{"formula": "TiVCN", "sg": "P4/mmm", "xc": "CHGNet 0.3.0 (machine-learned potential)", "mean atomic volume [Å³/atom]": 9}